DFT results

ordered GaP0.6As0.4 in Imm2, #44 | PET-MAD-S 1.6+D3(BJ) (machine-learned potential) | θ_D from the mean sound velocity: 376.0 K
Pt5Ni in Amm2, #38 | HSE06 (remark: doubtful) | atomic volume: 14.9 A^3/atom
ordered HgMo0.5W0.5O4 in C2, #5 | HSE06 | calculated band-gap energy: 3.48 eV
Na2RuI6 in R-3 | rVV10 | elastic modulus C44: 9.51 GPa | maximum site-projected spin moment: 1.264 μ_B | Poisson's ratio (Voigt–Reuss–Hill average): 0.322
ZrNb in Imma | r²SCAN | density of states N(E) averaged over approximately E_F ± 0.4 eV: 1.556 states/eV per atom
BaN6 in Fddd, #70 | r²SCAN | direction-averaged optical dielectric constant: 2.854 | directionally averaged long-wavelength refractive index: 1.690
VPt3 in Pm-3m, +1.5% uniaxial strain along [001] | r²SCAN | crystallographic density D_x: 17.75 g/cc | mean nearest-neighbour distance: 2.743 Å | shortest V nearest-neighbour distance: 2.743 Å | longest center-to-vertex distance in the V coordination polyhedron: 2.770 Å | average lateral strain: -0.494 %
BaCdSn in Imm2, #44 | r2SCAN+SOC | calculated band-gap energy: 0.00 eV
CrC4 in Pnnm, on the lattice of CrB4 | optB88-vdW | density of states N(E) averaged over approximately E_F ± 0.4 eV: 0.406 states/eV per atom
NaCd2InSe4 in I-42m, #121 | r²SCAN | direction-averaged optical dielectric constant: 5.651 | directionally averaged long-wavelength refractive index: 2.377
BiIn2SbTe6 in Cm, #8 | r2SCAN+D3(BJ) | lattice constant a: 20.76 Å | lattice parameter b: 4.291 Å | unit-cell parameter c: 7.405 Å | crystallographic density D_x: 6.728 g/cc | mean nearest-neighbour distance: 2.967 Å | interaxial angle β in the conventional cell: 97.27 deg
NbCuNi6 in Cmmm, #65 | PET-OMat-S (machine-learned potential) | atomic volume: 11.7 A^3/atom
TlGa3O4Cl4 in Fmm2, #42 | DD-RSH-CAM+SOC | calculated band-gap energy: 5.09 eV
TiWNbC3 in P3m1, #156 | r²SCAN | density of states N(E) averaged over approximately E_F ± 0.2 eV: 0.360 states/eV per atom
2H-GaAs, +4.5% [0001]/[11-20] shear strain | HISS | frequency of the lowest Γ-point optical mode (negative values denote imaginary frequencies): 66.03 cm^-1
Nb3WO6 in R3, #146 | HSE06 | atomic volume: 11.1 A^3/atom